Calculated properties

r2SCAN run on Na3O(N3) (space group I4/mcm) finished: ΔHf = -0.6 eV atom⁻¹
r2SCAN run on TaPtGe (space group No. 62) finished: ΔHf = -0.4 eV atom⁻¹
r2SCAN+rVV10 run on PoO2 (space group No. 225) finished: ΔHf = -1.1 eV atom⁻¹; vs experimental value: formation enthalpy -60 kcal/mol (298 K)
r2SCAN run on CuGaCl4 (space group No. 20) finished: ΔHf = -1.1 eV atom⁻¹
r2SCAN+rVV10 run on Hf2ReAu (space group No. 225) finished: ΔHf = -0.4 eV atom⁻¹
r2SCAN run on BaYS2 (space group No. 194) finished: ΔHf = -2.3 eV atom⁻¹
r2SCAN run on Mg2V2O7 (space group No. 12) finished: ΔHf = -2.8 eV atom⁻¹; vs experimental value: Mg2V2O7 (phase not stated): formation enthalpy -2842.2 kJ/mol (298 K)
r2SCAN run on Mo4Sb (space group No. 129) finished: ΔHf = 0.0 eV atom⁻¹